Simulation summary

Crystal & Space group & System & Method & Remark & Result \\
\hline
NaZnP & #216 & - & r2SCAN & - & E_f -0.36 eV atom⁻¹ \\
Ho₂AlGe₂ & #71 & - & r2SCAN & 4f moments left out & total magnetic moment per atom 0.00 μ_B/atom \\
MgNb₂O₄ & #12 & - & r2SCAN & - & total magnetic moment per atom 0.00 μ_B/atom \\
RbAlS₂ & #140 & - & r2SCAN+rVV10 & - & atomic volume 24.4 Å3/atom \\
Ti₂Nb₄ReBi & #47 & - & r2SCAN & - & density 10.02 g cm⁻³; energy relative to competing phases 104 meV atom⁻¹; cohesive energy per atom 5.72 eV atom⁻¹; N(EF) 0.72 per eV per atom \\
Ca₃N₂H₄ & #166 & - & HSE06 & - & calculated energy gap 3.19 eV \\
SrAgBi₂O₆ & #65 & wavelength: 633, thickness: 200 & PBEsol, from the optical spectrum & - & Drude plasma frequency 2.21 eV \\
Zn₂In(BO₃)Cl₂ & #146 & - & r2SCAN & - & E_f -1.72 eV atom⁻¹ \\